Simulation summary

## As2SSe2 (space group R-3m, no. 166)
N12 results
remark: doubtful
direction-averaged hole mass mh (harmonic mean): 0.388 m0